hydroxylated (0001) slab of hexagonal La2O3 (OH coverage: 10.0 nm⁻²), In atom (in C2H6In; bonded to 2 C, and to 2 O of the surface) of the adsorbed product of the step O-H* + InMe3 → O-InMe2* + CH4, surface coverage 0.83 nm⁻²
functional: r2SCAN+rVV10
remark: one of several forms of this termination; the surface is metastable, as it has a lower form; the product may have lower forms
minimum In–C bond length: 2.18 Å
maximum bond distance r_max(In–C): 2.19 Å
d_min(In_ads–O_surf): 2.11 Å
largest In(adsorbate)–O(surface) bond distance: 2.16 Å
height above the topmost non-hydrogen atom of the adsorbate-free surface: 1.1 Å

Si(111), with one OH on each top Si atom, In atom (in C2H6In; bonded to 2 C, and to O of the surface) of reacted InMe3 (split into C2H7InO (with OH from the slab, with no bond to the surface) and CH3 (on Si)), coverage 0.87 per nm²
functional: r2SCAN+rVV10
remark: an idealized termination; other products may be lower
minimum In–C bond length: 2.13 Å
maximum bond distance r_max(In–C): 2.14 Å
In–O bond length to the surface: 2.10 Å
height above the topmost non-hydrogen atom of the adsorbate-free surface: 2.6 Å